- CaScCu2Ga2 (space group P-3m1, #164): N12 density of states within about 0.2 eV of the Fermi level 0.466 states/eV per atom
- Li2PtIn (space group F-43m, #216): HSE12 density of states within about 0.2 eV of the Fermi level 0.286 states/eV per atom, mean Fermi velocity 11.14 10⁵ m/s
- CaMg2P2O8 (space group P-3, #147): DFT-PBEsol (remark: without LO-TO splitting) highest zone-center phonon frequency 1166 cm⁻¹
- Ti6Si2As (space group P-62m, #189): hybrid DFT (HSE06) calculated band gap 0.00 eV